Computed values

the reaction Ni(CH2CHCH2)(Cp)* → Ni(CH2CHCH2)* + (Cp)* on Ni/Si-terminated NiSi(111) precovered with 1.9 (Cp) per nm², 1.54 nm² cell; rev-vdW-DF2 (remark: a lower path may have been missed); Ni–C distance in the transition state, breaking bond 3.46 Å; TS imaginary mode frequency with a frozen slab (absolute value) 33 1/cm; Bader charge on the adsorbate in the transition state (net) -1.19 e; ZPVE correction to the forward barrier height -0.10 eV
monoclinic As2Se3 (space group P21/c), Ni_As center, 4e site, 3-fold Se coordination, ⟨d⟩ = 2.42 Å; r2SCAN+rVV10 with HSE06 band edges (remark: this method missed its lab check on levels); zero-phonon line for electron capture in charge state 0 1.27 eV; Franck–Condon relaxation energy on electron trapping by the 0 charge state 0.19 eV; average phonon energy for electron capture in charge state 0 21 meV; lower-bound Huang-Rhys factor for capture of an electron by the defect with charge 0 9.1; classical barrier for nonradiative electron capture in the 0 charge state 1.55 eV; PL FWHM (300 K, electron capture, initial charge 0) 0.24 eV
missing O atom with F added, near the boundary of amorphous HfO2 on amorphous SiO2, 2.7 Å into the a-HfO2 from interface 1; HSE06 (remark: one site in one model); net spin polarization N↑ − N↓ in charge state +1 0.00 μ_B; F–Hf bond length, the shortest bond of the F atom, in charge state +1 2.173 Å; intrinsic atomic orbital (IAO) partial charge of F in charge state +1 -0.50 e
amorphous SiO2 with 4.1 OH/nm², band of the Si-O stretch of OH bonded to Si (the lower in wavenumber of 2 such; one mode per cell) at the reacting site before the step O-H* + O-Si(nPr)Cl2* → (O)2Si(nPr)Cl* + HCl (earlier: Si(nPr)Cl3 binds at O-H and loses Cl as HCl), cell area 1.5 nm²; r2SCAN+rVV10 (remark: not checked against measurements; one small patch, and a learned potential made the glass); per-cell infrared absorption intensity for light polarized normal to the surface 11 km/mol
the reaction CH3CH* → CH2CH* + H* on Al/Ru-terminated RuAl(110); harmonic transition-state theory on r2SCAN+rVV10//rev-vdW-DF2 (remark: the same calculation in rev-vdW-DF2 missed its lab check on barriers; the slab's lower magnetic state isn't used); log10(k1/s⁻¹), forward step, T = 200 °C 12.3; log10(k1/s⁻¹), forward step, T = 300 °C 12.5; log10(k1/s⁻¹), forward step, T = 400 °C 12.6; log10 kb (s⁻¹ per site, unit coverages) at 300 °C 8.3
a-HfO2-coated a-In3GaZn2O8, Hf atom (bonded to 6 O at 2.02 to 2.47 Å and 1 H at 2.33 Å; bonded to the added H; 4.5 Å into the amorphous HfO2 from the interface) at interstitial H (charge +1; 5.6 Å into the amorphous HfO2 from the interface) in a stack; HSE06 (remark: one small model of the interface); hafnium partial atomic charge (IAO scheme, ground state) 1.60 e
HCOOH* → CHOH* + O* on Ir(211) at a MeCp precoverage of 1.6 nm⁻², surface cell area 1.82 nm²; rev-vdW-DF2; O–C distance in the transition state, breaking bond 1.98 Å; TS imaginary mode frequency with a frozen slab (absolute value) 384 1/cm; Bader charge on the adsorbate in the transition state (net) -0.58 e; ZPVE correction to the forward barrier height -0.04 eV
the aqueous cleavage of the Hf-O bond of Hf(OH)3-OAl(OH)2(H2O) (a cluster model of doped or mixed HfO2) by H3PO4, 3 further explicit waters, etchant at 1 mol/L, a path on which the metal first binds the new group; ωB97M-V/SMD//B3LYP-D4 (remark: this method missed its lab check; the change with temperature is unreliable; the metal has fewer neighbors than in many solids, so may react far more easily than its film; the metal may hold too few waters; ωB97M-V's barriers on metals are below measured ones; forms with a further bridge, which can be much lower, were left out); ΔG‡ at 80 °C (maximum rise in G from the reactants or any prior minimum) 42.5 kJ/mol; log10(k_Eyring/s⁻¹) per bond at 80 °C with 1 mol/L etchant 6.6; ΔG‡ at 160 °C (maximum rise in G from the reactants or any prior minimum) 43.9 kJ/mol; log10(k_Eyring/s⁻¹) per bond at 160 °C with 1 mol/L etchant 7.7
uncharged aqueous species [CuI2(H2O)3], doublet, square-pyramidal; ωB97M-V/SMD//B3LYP-D4 with 12 explicit outer waters; total IAO charge of the explicit outer hydration shell 0.27 e
Mn in bcc Mo (lattice diffusion); r2SCAN (remark: this method missed its lab check); relative energy of substitutional Mn, referenced to the most stable Mn state there 0.00 eV; relative energy of the substitutional Mn–vacancy pair on Mo sites, referenced to the most stable Mn state there 2.98 eV
a-GaZnO (Ga:Zn = 5:1), Ga atom (neighbours O at 1.83, 1.83, 1.87 and 1.90 Å; nearest metal Ga at 2.89 Å; 3.46 Å from the defect) at interstitial H (charge +1; as a hydroxyl; nearest metals Ga at 2.3 Å, Ga at 2.4 Å, Ga at 2.6 Å, Zn at 2.6 Å and Ga at 3.1 Å); LAK on r2SCAN geometries (remark: such values missed their lab check; a learned potential made the glass); NQCC C_Q for Ga-71 24.0 MHz; ηQ 0.53
substitutional Cu on Ta sites at the (11-21) twin boundary of WC-type TaN, Γ = 1/0.66 atoms/nm²; r2SCAN (remark: not checked against measurements; the host has moments that may be an artifact); Rice-Wang change in work of separation per solute atom, solute at its most stable site on either fracture surface (negative if embrittling) -3.14 eV; change in work of separation per unit area (solute at its most stable site on either fracture surface) -0.76 J m-2; FS segregation energy of the solute from a substitutional site in bulk TaN, minimum-energy site on either fracture surface (negative = bound) -4.65 eV
zinc blende AsGa, Mg_Ga–Li_i pair, charge 0, C2v symmetry, local vibrational mode: the 3rd highest of 6; HSE06 at r2SCAN's lattice; harmonic vibrational frequency (64-site supercell, single k-point) 365 1/cm
(0001) surface of β-Si3N4 covered with NH2 (6.0 nm⁻²) and NH (6.0 nm⁻²), reaction N-H* + B(OMe)3 → N-B(OMe)2* + MeOH (first ligand exchange), 1.50 nm² supercell; r2SCAN+rVV10; calculated thin-slab band gap with surface states for the starting surface 3.70 eV; calculated thin-slab band gap with surface states for the activated complex 4.09 eV; calculated electronic gap of the thin slab model with its surface states following the reaction and release of any volatile product 3.77 eV
fluorinated monoclinic HfO2(001), with 7.6 bridging F per nm², recoil ejection of Hf from the surface, kick 50° from the outward normal at a random open azimuth to the Hf atom, which has 4 Hf-O and 2 Hf-F bonds to the surface and lies 1.13 Å below the highest atom, 1.06 nm² cell at 0 K, one trajectory after a recoil of 36.23 eV, the departing fragment being the kicked atoms with any ligands that hung on them, less any that have broken away; r2SCAN molecular dynamics (remark: may be off, as the trajectory didn't conserve energy well); kinetic energy of the departing fragment along the surface normal at t = 13.06 fs 14.46 eV; kinetic energy of the departing fragment along the surface normal at t = 25.58 fs 13.94 eV; kinetic energy of the departing fragment along the surface normal at t = 39.04 fs 11.70 eV; kinetic energy of the departing fragment along the surface normal at t = 53.55 fs 9.70 eV; kinetic energy of the departing fragment along the surface normal at t = 71.32 fs 6.31 eV; kinetic energy of the departing fragment along the surface normal at t = 92.56 fs 3.88 eV
C on Si's site near the interface of SiO2 on 4H-SiC(11-20), 2.1 Å into the amorphous SiO2 from interface 2, at a site bonded to 4 O; r2SCAN (remark: one site in one model; not converged with the cell's size; the same calculation in HSE06 missed its lab check); Et − Ev (+2/+1), 4H-SiC 0.02 eV
a-InGaO (In:Ga = 1:5), In atom (with a share of the trapped electrons; neighbours O at 2.10, 2.14 and 2.34 Å; H at 2.43 Å; nearest metal Ga at 2.48 Å; 1.84 Å from the defect) at an O vacancy holding one H (charge -1; as H on metal; the missing O was bonded to 1 In and 2 Ga; nearest metals In at 1.8 Å, Ga at 2.0 Å, Ga at 2.2 Å, Ga at 3.3 Å and Ga at 3.5 Å); HSE06 ΔSCF on r2SCAN geometries (remark: not checked against measurements; a learned potential made the glass; metals trap two of the electrons, and in HSE06 such forms are almost never as stable as charge +1; without the cell's charged background, about 0.2 eV higher per unit of positive charge); In 3d core-level binding energy shift relative to the In average in the defect-free film -0.01 eV
MgO (space group Fm-3m), Ag on Mg's site, net spin 2 μB at charge +1 and 1 μB at charge 0; r2SCAN + one-dimensional multiphonon theory with HSE06 coupling (remark: from an extrapolated curve; other routes probably dominate; depends on where the coupling is taken; such values missed their lab check badly, and real capture can be far faster); direct MPE hole capture cross section at room temperature (initial charge 0) 6.2e-19 cm²
H2-based thermal ALD of ruthenium from [Ru(acac)2(CO)2] on Ru(10-11), doses: 10 Pa for 2 s then 100 Pa for 10 s, with 5 s purges, acac: acetylacetonate; a mean-field microkinetic model on r2SCAN+rVV10//rev-vdW-DF2 (worse than guessing on published processes) (remark: this model missed its lab check; the precursor already loosens a ligand as it lands; the model has no sink for the precursor's carbon, so any that stays limits growth; no growth of Ru, with solid C favoured; that may be false, as this functional puts deposition too far uphill); net growth per cycle (GPC) of Ru at 100 °C 0.00 atoms/nm²
h-BN (space group P63/mmc), C_B–C_B pair, at the measured lattice, charge +1, spin 1/2, about C2v symmetry, nucleus: B with 3 N at 1.43 to 1.46 Å, 2.46 Å from the atom with the most spin; PBEsol on HSE06 geometries; a_iso(¹¹B) -3.12 MHz; axial part b of the boron-11 hyperfine tensor (where A∥ = a + 2b) -0.65 MHz; ¹¹B quadrupolar coupling constant CQ 3.30 MHz; Voronoi atomic spin population ρ 0.004 electrons
α-Al2O3 (space group R-3c), Ca on Al's site next to interstitial H, charge +2, spin 1, about C1 symmetry, nucleus: Al with 6 O at 1.80 to 2.12 Å, 5.85 Å from the atom with the most spin; PBEsol on HSE06 geometries; Voronoi atomic spin population ρ -0.002 electrons
amorphous InGaZnO_x (In/Ga/Zn molar ratio 2/1/1), O atom (bonded to 1 In, 1 Ga and 2 Zn; 3.04 Å from the defect) at an O vacancy holding one H (charge -1; as H on metal; the missing O was bonded to 3 In and 1 Zn; nearest metals In at 1.8 Å, In at 2.1 Å, Zn at 2.2 Å, In at 2.3 Å and Ga at 3.2 Å); LAK on r2SCAN geometries (remark: such values missed their lab check; a learned potential made the glass; it may ionize in a larger cell; metals trap two of the electrons, and in HSE06 such forms are almost never as stable as charge +1); C_Q (e²qQ/h) of ¹⁷O 3.76 MHz
reaction Al(C2H5)3I* → Al(C2H5)2I* + C2H5* on Al/Cu-terminated η2-CuAl(001) (axes b < c < a); r2SCAN+rVV10//rev-vdW-DF2 (remark: the same calculation in rev-vdW-DF2 missed its lab check); Ea from the adsorbed reactant 0.51 eV
pristine AlN(10-10), surface Al atom (bonded to 3 N, and to Cl of the adsorbate; 0.1 Å above the adsorbate-free surface's top heavy atom; one of 5 alike) beside reacted TaCl5 (split into Cl4Ta (on Al and N) and Cl (on Al)), adsorbed at an areal density of 1.08/nm²; HSE06 ΔSCF on r2SCAN+rVV10 geometries (remark: its lab check passed, but had no case like this; its calibration, in a metal, may not carry over; other products may be lower); binding energy Eb of the aluminum 2p3/2 level with respect to the vacuum level of the surface without adsorbates (calibrated to one measured line) 78.53 eV